Calculations on a single Nb adatom on bare MgO(100) (unreacted with the surface) with r2SCAN+rVV10 (remark: this method missed its lab check) yield a −E_ads, relative to the free atom (positive for stable adsorption) of 1.66 eV.